First-principles data

| Formula | Space group | System | Functional | Remark | Result |
|---|---|---|---|---|---|
| GeS₂ (amorphous) | - | one He atom, diffusion bottleneck in a single cell, its center 2.49 Å from the closest atom of the guest-free glass, closest contact d(He–S) = 2.69 Å | PBE0-D3(BJ) on r2SCAN+rVV10 geometries | not checked against measurements; a learned potential made the glass | gas permeation barrier, taken as the maximum insertion energy along the easiest path through the glass with respect to the free gas 0.24 eV; activation energy for diffusion, from the most stable site to the top of the easiest path through the glass 0.27 eV |
| wurtzite AlN with Ca on 25% of the cation sites and Ge on 25% of the cation sites | - | stress-free, one quasi-random Al24Ca12Ge12N48 cell | r2SCAN+rVV10 | - | V per cation 24.14 Å3; c/a axial ratio 1.581; mean u parameter 0.3855 |
| amorphous InGaZnO₄ generated with a cooling rate of 3 K/ps | - | Zn atom (with a share of the trapped electrons; neighbours O at 1.93, 2.05 and 2.20 Å; nearest metal Ga at 2.39 Å; 4.01 Å from the defect) at interstitial H (charge -1; as a hydroxyl; nearest metals Ga at 2.4 Å, Zn at 2.5 Å, Zn at 2.6 Å, In at 2.7 Å and In at 2.8 Å) | HSE06 on r2SCAN geometries | such values missed their lab check; a learned potential made the glass; metals trap two of the electrons, and in HSE06 such forms are almost never as stable as charge +1; includes a lasting rearrangement of the glass | electric quadrupole interaction constant C_Q(⁶⁷Zn) -26.6 MHz; ηQ 0.74 |
| Si(100)-(2×1), with one H on each dimer atom | - | band of the wag of CH2 bonded to C and Si (mixed with the rock of CH3 bonded to C; one mode per cell) at the reacting site after the step Si-H* + Si(nPr)(OMe)3 → Si-Si(nPr)(OMe)2* + MeOH, 1.2 nm² cell | r2SCAN+rVV10 | not checked against measurements; this method's intensities are noisy on Si and Ge, and weak ones by twofold or more; the product may have lower forms | per-cell infrared absorption intensity for light polarized normal to the surface 0.0 km/mol |
| lone Mo atom on a substrate-free pristine 1H-MoS₂ single layer | - | - | r2SCAN+rVV10 | this method missed its lab check; the saddle is unconfirmed | transition-state energy relative to the isolated atom, for passage through the sheet 0.91 eV; energy change on moving one Mo atom from the bulk to the transition state for crossing the sheet 6.90 eV |
| α-quartz SiO₂ | - | B substituting for Si next to Al substituting for Si, charge -1, spin 1/2, about C1 symmetry, nucleus: Si with 4 O at 1.60 to 1.62 Å, 3.61 Å from the atom with the most spin | HSE06 | HSE06, which gave the structure, may spread the hole too far; the isotropic part lacks core polarization | isotropic ²⁹Si hyperfine parameter A_iso 1.69 MHz; silicon-29 dipolar hyperfine coupling constant (A∥ − A_iso)/2 -0.65 MHz |
| Cl at the Ir(111)/TiN(001) coincidence interface | - | most compressed Ir site, solute density 1/1.02 nm⁻², coincidence cell 16:11, twist 4.3°, ε(TiN) = 3.6%, 0.3% | r2SCAN | not checked against measurements; an idealized interface, with no sites tried inside the TiN | E_seg relative to a substitutional site in bulk Ir (negative if bound) -0.77 eV |
| [Ru(SO₄)₂(H₂O)₄]− in water | - | octahedral, doublet, ligand bound by 2 sulfuryl O; ligand, in any protonation state: sulfate | B3LYP-D4/C-PCM with no outer waters | - | largest harmonic wavenumber 3758 1/cm |
| acid dissociation equilibrium [Co(NH₃)₃(H₂O)₃]³⁺ ⇌ [Co(NH₃)₃(OH)(H₂O)₂]²⁺ + H⁺ in water | - | - | ωB97M-V/SMD//B3LYP-D4 with 12 explicit outer waters plus a DLPNO-CCSD(T) correction found without them | the same calculation in ωB97M-V/SMD missed its lab check; the method's mean absolute error on like measurements is 1.9 log units; a species may have a lower form | pKa (25 °C) 3.2 |
| the gas-phase reaction Ta(OtBu)5 + HF → TaF(OtBu)4 + tBuOH | - | - | ωB97M(2)//PBE0-D3(BJ) | not checked against measurements | ΔH_rxn at 298 K -50.7 kJ mol⁻¹ |
| tetragonal (P42/nmc) ZrO2 with Sr on 6.25% of the cation sites and compensating vacancies on 3.12% of the O sites | - | stress-free, one quasi-random Zr30Sr2O62 cell | HSE06 | not checked against measurements | average high-frequency dielectric constant ε∞ 4.62 |
| an α-In2Se3-type monolayer of In2S3 | - | at +2% biaxial strain, uniform polarization reversal at fixed lattice, starting with the fourfold metal below and sixfold above, s is the path length over all atoms | r2SCAN+rVV10 | not checked against measurements | electrostatic potential difference at s = 0.3 Å (top vacuum minus bottom vacuum) -1.58 V; electrostatic potential difference at s = 0.6 Å (top vacuum minus bottom vacuum) -1.52 V; electrostatic potential difference at s = 0.91 Å (top vacuum minus bottom vacuum) -1.40 V; electrostatic potential difference at s = 1.22 Å (top vacuum minus bottom vacuum) -1.22 V; electrostatic potential difference at s = 1.46 Å (top vacuum minus bottom vacuum) -1.05 V; electrostatic potential difference at s = 1.84 Å (top vacuum minus bottom vacuum) -0.73 V |
| Mo-doped polar orthorhombic (Pca2_1) HfO₂ with Mo on 12.5% of the cation sites and compensating vacancies on 6.25% of the cation sites | - | fully relaxed, single Hf₂₆Mo₄O₆₄ SQS | r2SCAN+rVV10 | - | mean Z* of Mo 6.01 e; mean Z* of Hf 5.31 e; mean Z* of O -2.53 e |
| aqueous cleavage of the Si-O bond of Si(CH(CH3)2)(OH)2-OSiH3 (a cluster model of a low-k film or a silane's monolayer) by HF | - | 3 extra explicit H2O, [etchant] = 1 M, associative pathway | PBE0-D3(BJ)/SMD//B3LYP-D4 | this method missed its lab check; the change with temperature is unreliable | log10(k_Eyring/s⁻¹) per bond at 80 °C with 1 mol/L etchant 1.0 |
| an isolated pair of neutral Ca and Os atoms | - | lowest electronic state found, positive if the Os end is positive | scalar-relativistic r2SCAN | - | dipole moment with the atoms 0.7 Å apart -0.84 D; dipole moment with the atoms 0.8 Å apart -0.52 D; dipole moment with the atoms 0.9 Å apart 0.51 D; dipole moment with the atoms 1 Å apart 1.07 D; dipole moment with the atoms 1.1 Å apart 1.00 D; dipole moment with the atoms 1.2 Å apart 0.53 D |
| hydroxylated m-HfO₂(-111) with terminal and bridging OH coverages of 2.3 and 2.3 nm⁻² | - | O atom (in C9H17HfN2O3; bonded to O and C) of the adsorbed product of the step O-Hf(C5H5)(NMe2)2* + O3 → O-Hf(C5H5)(NMe2)(NMeCH2-OOOH)* (earlier: HfCp(NMe2)3 binds at O-H and loses NMe2 as HNMe2), at a coverage of 0.76/nm² | HSE06 ΔSCF on r2SCAN+rVV10 geometries | its lab check passed, but had no case like this; the product may have lower forms; less sure, as electrons probably drifted into a level that the hole pulls down | EB(O 1s) (adsorbate-free surface E_vac = 0, calibrated to one experimental line) 538.84 eV; O 1s relative binding energy (substrate line set to zero) 3.64 eV |
| amorphous In-Ga-Zn-O (In:Ga:Zn = 5:1:3) | - | In atom (bonded to 6 O; 3.62 Å from the defect) at interstitial H (charge +1; as a hydroxyl; nearest metals Zn at 2.3 Å, Zn at 2.6 Å, In at 2.6 Å, In at 2.6 Å and Ga at 2.8 Å) | LAK on r2SCAN geometries | such values missed their lab check, which had only other elements; a learned potential made the glass | C_Q(¹¹⁵In) 159 MHz |
| gas-phase dissociation Ru(EtCp) → Ru + EtCp | - | - | r2SCAN-D4//ωB97X-D3(BJ) | not checked against measurements; an atom's spin-orbit lowering may be too small | bond dissociation energy at 0 K 3.09 eV |
| Al(hfac)(CH3)2 adsorbed on Ru(0001) | - | hfac: hexafluoroacetylacetonate | r2SCAN+rVV10//rev-vdW-DF2 | the same calculation in rev-vdW-DF2 missed its lab check on binding energies; some starts fell apart, so it may be short-lived | Gibbs free energy change on adsorption (harmonic) at 200 °C and 10 Pa -1.88 eV; Gibbs free energy change on adsorption (harmonic) at 300 °C and 10 Pa -1.53 eV; Gibbs free energy change on adsorption (harmonic) at 400 °C and 10 Pa -1.19 eV |
| gas-phase reaction AsH2(NHtBu) → AsH + tBuNH2 | - | - | r2SCAN-D4//PBE0-D3(BJ) | not checked against measurements | ΔH_rxn at 298 K 117.0 kJ mol⁻¹ |
| hexagonal TaSi₂ | No. 181 | (10-10) face, outer planes as cut: Si2/Ta/Si2/Si at depths of 0.0/0.7/1.3/2.0 Å | rev-vdW-DF2 | not checked against measurements | surface energy σ (at mid-range chemical potentials) 2.41 J m⁻²; surface energy σ (Si-poor limit) 2.48 J m⁻²; surface energy σ (Si-rich limit) 2.34 J m⁻² |
| the reaction cyclo[C(CHCH)CHCHCHCHCH]* → cyclo[C(CHC)CHCHCHCHCH]* + H* on Mo(111) | - | - | optB88-vdW//rev-vdW-DF2 | the same calculation in rev-vdW-DF2 missed its lab check | activation energy from the adsorbed reactant 0.43 eV |
| sinoite (Si₂ON₂) | - | Mo substituting for Si, at the chemical-potential limit giving the lowest formation energy, Δμ(Mo) = 0 eV, Δμ(Si) = -1.53 eV (elemental references) | r2SCAN with HSE06 band edges | not checked against measurements | formation energy in the +2 charge state with the Fermi level at the valence band maximum -0.62 eV; formation energy in the +1 charge state with the Fermi level at the valence band maximum 0.55 eV; formation energy in the 0 charge state with the Fermi level at the valence band maximum 3.09 eV; formation energy in the -1 charge state with the Fermi level at the valence band maximum 8.06 eV; formation energy in the -2 charge state with the Fermi level at the valence band maximum 13.46 eV; defect formation energy with EF halfway between the VBM and CBM 3.09 eV |
| the first transition state in the aqueous cleavage of the Si-O bond of SiF3-OGe(OH)3 (a cluster model of SiGe's oxide) by HF | - | 3 further explicit waters, etchant at 1 mol/L, associative path; at this point: Si-F forms | ωB97M-V/SMD//B3LYP-D4 | - | Wiberg bond index (WBI) for the Si-O bond to the departing group 0.81; net atomic charge of the silicon centre from intrinsic atomic orbitals 2.10 e; net atomic charge of the leaving O from IAO population analysis -0.98 e; WBI(Si–F, forming) 0.11 |
| amorphous In-Ga-Zn oxide (In:Ga:Zn = 2:2:1) | - | Ga atom (neighbours O at 1.86, 1.88, 1.89, 2.02 and 2.08 Å; nearest metal Ga at 3.03 Å; 2.83 Å from the defect) at interstitial H (charge +1; as a hydroxyl; nearest metals Ga at 2.5 Å, In at 2.7 Å, Ga at 2.8 Å, Zn at 2.8 Å and In at 2.9 Å) | r2SCAN | not checked against measurements; a learned potential made the glass; without the cell's charged background, about 0.2 eV higher per unit of positive charge; with the core hole its sign may differ | initial-state Ga 1s core-level binding energy shift relative to the Ga average in the defect-free film 0.60 eV; initial-state Ga 1s core-level binding energy shift relative to the same atom in the defect-free structure 0.44 eV |
| reaction TiCl(OH)₃(g) + e⁻ → TiCl(OH)₂(g) + OH⁻(g) | - | - | CCSD(T)//ωB97X-D3(BJ) | not checked against measurements; some of this molecule's thresholds have a large triples correction | 0 K thermochemical threshold energy 2.76 eV |
| amorphous Al2O3 on amorphous In3GaZn2O8 | - | interstitial H (charge +1; 1.2 Å into the amorphous Al2O3 from the interface; nearest its centre are H at 0.0 Å, O at 1.0 Å and O at 2.2 Å) in a stack | PBEsol on HSE06 geometries | atoms' shifts narrowly missed their lab check; one small model of the interface; includes a wider rearrangement of the stack | defect-induced initial-state Al 2p CLS of a single atom at 3.0 Å from the centre of the defect -0.06 eV; defect-induced initial-state O 1s CLS of a single atom at 3.0 Å from the centre of the defect -0.11 eV; defect-induced initial-state Al 2p CLS of a single atom at 3.1 Å from the centre of the defect 0.13 eV; defect-induced initial-state O 1s CLS of a single atom at 3.1 Å from the centre of the defect 0.16 eV; defect-induced initial-state In 3d CLS of a single atom at 3.1 Å from the centre of the defect 0.35 eV; defect-induced initial-state O 1s CLS of a single atom at 3.2 Å from the centre of the defect 0.22 eV |
| MgO in the rock-salt structure with Be occupying 1 of the 16 Mg sites in the cell | - | (001) film clamped to the lattice of VN, space group Cm, pseudocubic axes a ≤ b, single domain at 0 K and fixed strain | r2SCAN+rVV10 with PBEsol's Born charges and ε∞ | this method missed its lab check; r2SCAN+rVV10 misses the rise in permittivity seen in real (Be,Mg)O films | isotropic average of the static dielectric tensor 9.95; out-of-plane ε(0) 11.7; static εr (E ∥ a) 9.07; static κ along the b axis 9.07; c-axis static κ 11.7 |
| adsorbed CH₂CO on Ni(111) | - | - | r2SCAN+rVV10//rev-vdW-DF2 | the same calculation in rev-vdW-DF2 missed its lab check | chemisorption or physisorption energy (negative if bound) -1.65 eV; ΔE_form with CH₄, H₂O and H₂ gases as the energy reference 2.64 eV |
| Ti(HCl)(NH₂)Cl₃ on N/Ti-terminated TiN(100) | - | - | optB88-vdW//rev-vdW-DF2 | the same calculation in rev-vdW-DF2 missed its lab check | formation energy referenced to solid Ti and gas-phase HCl, NH₃ and H₂ -8.69 eV |
| cubic Rh | No. 225 | Rh vacancy hopping, path: a nearest-neighbour hop | r2SCAN | - | migration energy 1.87 eV |
| amorphous In-Ga-Zn-O (In:Ga:Zn = 1:1:2) | - | In atom (bonded to 5 O; to 6 O without the defect; 3.36 Å from the defect) at interstitial H (charge -1; as H on metal; nearest metals Zn at 1.7 Å, Zn at 1.7 Å, Ga at 2.5 Å, Zn at 3.0 Å and Ga at 3.2 Å) | r2SCAN | not checked against measurements; a learned potential made the glass; usually not the lowest form at this charge; without the cell's charged background, about 0.2 eV higher per unit of positive charge; with the core hole its sign may differ | initial-state In 1s core-level binding energy shift relative to the In average in the defect-free film -0.32 eV; initial-state In 1s core-level binding energy shift relative to the same atom in the defect-free structure -0.27 eV |